Computed values

We ran DFT-HSE06 on AgNbO₄Zn (I4̄) and found that its volume is 16.9 Å³/atom.
We ran PET-OMat-S+D3(BJ) (machine-learned potential) on C6N4 (P-43m) and found that its shear modulus (Hill average) is 316.1 GPa, its Young's modulus (Hill average) is 696.0 GPa, its energy relative to the P21/c structure is -288.0 meV/atom, its Poisson's ratio (Hill average) is 0.101, its longitudinal speed of sound in a polycrystal is 14.69 km/s and its transverse speed of sound in a polycrystal is 9.786 km/s.
When Co₇W (I4/mmm) is calculated with PET-OMat-S (machine-learned potential), the shear modulus (Hill average) is 109.5 GPa, the Young's modulus (Hill average) is 275.6 GPa, the elastic constant C11 is 283.2 GPa, the elastic constant C12 is 149.0 GPa, the elastic constant C13 is 146.6 GPa and the elastic constant C33 is 262.9 GPa.
We ran DFT-r2SCAN on Ga₂Pu (P6/mmm) and found that its volume is 20.1 Å³/atom.
When TiTa2C (Cmmm) is calculated with MACE-MPA-0 (machine-learned potential), the formation energy is -0.37 eV/atom.
When ScSi (scandium monosilicide) (Pnma) is calculated with r²SCAN-L, the density of states within about 0.2 eV of the Fermi level is 0.482 states/eV per atom.
We ran DD-RSH-CAM on BaBiNaO₆Ti (F4̄3m) (+1% biaxial strain parallel to (001), zero out-of-plane strain) and found that its calculated smallest direct gap is 2.951 eV.
We ran DFT-PBEsol on Bi₂CN₂O₂ (P6₃/mmc) and found that its elastic Debye temperature is 250.2 K.
When Ag₃Au₄ (Immm) is calculated with SevenNet-l3i5 (machine-learned potential) (remark: without LO-TO splitting), the highest zone-center phonon frequency is 142 cm-1.
When rocksalt yttrium(III) nitride (+1.6% biaxial strain parallel to (110), zero out-of-plane strain) is calculated with SOGGA, the lowest optical phonon at the zone centre (negative if imaginary) is 140.1 cm⁻¹.
We ran PET-MAD-S 1.6 (machine-learned potential) on ordered Y₃Ag₂Al₀.₅Ga₀.₅ (C2/m) ((010) in-plane biaxial strain of +0.8%) and found that its energy relative to the unstrained cell is 1.081 meV/atom and its mean in-plane stress, positive in tension is 0.932 GPa.
We ran SG4 on Ba₃Ir₄LaTa₄ (I4mm) and found that its density of states within about 0.4 eV of the Fermi level is 0.911 states/eV per atom.
When Ni₆SiTi (P4/mmm) is calculated with r²SCAN+rVV10, the density of states within about 0.2 eV of the Fermi level is 0.425 states/eV per atom.
We ran N12 on CaMgRb₂Sb₂ (Ima2) and found that its mean electron effective mass is 0.15 m_e.
When Mg₃S₂Se (R3m) is calculated with DFT-PBEsol, the calculated smallest direct gap is 2.696 eV.
We ran SCAN on Au₂B₂Sr (Fddd) (remark: doubtful: it includes the strain energy of another functional's geometry) and found that its formation energy is -0.07 eV/atom.
When BaMoO₈Tl₂W (R3m) is calculated with GAM (remark: doubtful), the mean electron effective mass is 1.55 m_e.
We ran HSE06+D3(BJ) on C₆H₉N₃Se₂ (P2₁) (remark: doubtful: it includes the strain energy of another functional's geometry) and found that its formation energy is -0.04 eV/atom.
When ordered Mg₀.₆Hg₀.₄S₀.₆Te₀.₄ (I4̄m2) is calculated with MS2, the mean electron effective mass is 0.14 m_e.
We ran rVV10 on ClITeZr (R3m) and found that its formation energy is -0.99 eV/atom.
When Al₆CuPt₃Rh₂ (Cmmm) is calculated with vdW-DF-C09, the volume is 13.9 Å³/atom.
We ran DFT-r2SCAN on CdO₆SeSr₂ (Fm3̄m) and found that its volume is 12.8 Å³/atom.
We ran SevenNet-0+D3(BJ) (machine-learned potential) on Li2MgCl2Br2 (Cmmm) (remark: without LO-TO splitting) and found that its highest zone-center phonon frequency is 335 cm-1.
When Au₃S₄Zr (P4̄3m) is calculated with OFR2, the volume is 25.6 Å³/atom.